Crystal, Symmetry, System, Functional, Remark, Result
PdNiIn2Bi, P3m1, -, r²SCAN, -, N(E) within ~0.2 eV of EF 0.467 states/eV per atom
ScAuIn, "P-6m2, #187", "(11-20) slab, d_slab = 9.3 Å", PBEsol, -, N(E) within ~0.2 eV of EF 1.059 states/eV per atom
SrPdSb, "P-6m2, #187", "(11-20) slab, d_slab = 11.3 Å", r²SCAN, -, N(E) within ~0.2 eV of EF 0.589 states/eV per atom
AuZn2Ga, P4/mmm, -, r²SCAN+SOC, -, N(E) within ~0.2 eV of EF 0.245 states/eV per atom; ⟨vF⟩ 10.40 10⁵ m/s
LaPdAuIn, "R3m, #160", "(11-20) slab, d_slab = 4.7 Å", PBEsol, -, N(E) within ~0.2 eV of EF 0.446 states/eV per atom
Ca2AgGaN, P21/m, -, BEEF-vdW, -, N(E) within ~0.2 eV of EF 0.320 states/eV per atom
YHfCu4, "P4/mmm, #123", "(101) slab, d_slab = 9.3 Å", HSE12s, -, N(E) within ~0.2 eV of EF 0.584 states/eV per atom
Ni3AgSn3, "Cm, #8", "(010) slab, d_slab = 4.1 Å", r²SCAN+rVV10, -, N(E) within ~0.2 eV of EF 0.756 states/eV per atom
BaSbAs, P21/m, "(010) surface, 6.4 Å film", r²SCAN, doubtful, N(E) within ~0.2 eV of EF 0.637 states/eV per atom
InBi2Te4, "R-3m, #166", -, HSE06+D3(BJ), -, N(E) within ~0.2 eV of EF 0.428 states/eV per atom
Mg4GaSn5, P4/mmm, "(110) surface, 9.4 Å film", r²SCAN, doubtful, N(E) within ~0.2 eV of EF 0.319 states/eV per atom
Ti2Nb5Mo, "I4/mmm, #139", "(100) slab, d_slab = 11.4 Å", rev-vdW-DF2, -, N(E) within ~0.2 eV of EF 1.556 states/eV per atom
NbCo, Pnma, "(001) surface, 7.5 Å film", GAM, -, N(E) within ~0.2 eV of EF 1.099 states/eV per atom
YPtP, "P-6m2, #187", "(11-20) slab, d_slab = 12.2 Å", LDA, -, N(E) within ~0.2 eV of EF 0.386 states/eV per atom
Ba2SrPd, Immm, -, LDA (VWN), -, N(E) within ~0.2 eV of EF 0.645 states/eV per atom
La2NiAl4Ge2, "I4/mmm, #139", "(100) slab, d_slab = 6.3 Å", PBEsol, -, N(E) within ~0.2 eV of EF 0.460 states/eV per atom
Hf2NbAg, "P4/mmm, #123", -, r²SCAN+D3(BJ)+SOC, -, N(E) within ~0.2 eV of EF 0.957 states/eV per atom; ⟨vF⟩ 3.702 10⁵ m/s
UCuBi2, "P4/nmm, #129", "(100) slab, d_slab = 6.8 Å", r²SCAN, not the ground state, N(E) within ~0.2 eV of EF 0.538 states/eV per atom; spin polarization near the Fermi level 35.33 %; maximum local spin moment 2.664 μB
Sc3SeS2, "Immm, #71", "(001) slab, d_slab = 22.2 Å", r²SCAN+SOC, -, N(E) within ~0.2 eV of EF 0.620 states/eV per atom
Hf2CoSn, P21/m, -, HSEsol+SOC, -, N(E) within ~0.2 eV of EF 0.525 states/eV per atom
Ru2Ir2CuAl3, "R-3m, #166", -, HSE06, -, N(E) within ~0.2 eV of EF 0.439 states/eV per atom
HfCrP, "Pnma, #62", "(001) slab, d_slab = 3.7 Å", vdW-DF-cx, -, N(E) within ~0.2 eV of EF 0.983 states/eV per atom; spin polarization near the Fermi level -1.98 %; maximum local spin moment 0.124 μB
Rh5Zn, -, "(101)-cut slab, thickness ≈ 10 Å, indexed as {331} in the underlying cubic cell", SOGGA, -, N(E) within ~0.2 eV of EF 1.353 states/eV per atom
LaNi2SnP, P4/nmm, "(100) surface, 8.5 Å film", vdW-DF-cx, -, N(E) within ~0.2 eV of EF 0.726 states/eV per atom
V5Cr3, -, "(110)-cut slab, approximately 8 Å thick", HSE06, -, N(E) within ~0.2 eV of EF 0.672 states/eV per atom
Ti2Nb2CN3, P4/mmm, "(110) surface, 4.3 Å film", r²SCAN+D3(BJ), -, N(E) within ~0.2 eV of EF 0.603 states/eV per atom
Co3Si2, "P-3m1, #164", "(10-10) slab, d_slab = 9.7 Å", r²SCAN, -, N(E) within ~0.2 eV of EF 0.620 states/eV per atom
ZrMo2SiC4, "P3m1, #156", "(11-20) slab, d_slab = 5.1 Å", HSE06, -, N(E) within ~0.2 eV of EF 0.195 states/eV per atom
Sc6Sn2Si, "P-62m, #189", "(10-10) slab, d_slab = 19.9 Å", r²SCAN, -, N(E) within ~0.2 eV of EF 1.274 states/eV per atom
AgIn, -, "(100)-cut slab, thickness ≈ 13 Å, indices referred to the ordered cell, Bi substituted for the outermost In", PBEsol, -, N(E) within ~0.2 eV of EF 0.350 states/eV per atom
Ba2Pt6GeAs, "R-3m, #166", "(11-20) slab, d_slab = 10.0 Å", r²SCAN, -, N(E) within ~0.2 eV of EF 0.367 states/eV per atom
MgTiTa, "P4/nmm, #129", "(110) slab, d_slab = 6.9 Å", HSEsol, -, N(E) within ~0.2 eV of EF 0.716 states/eV per atom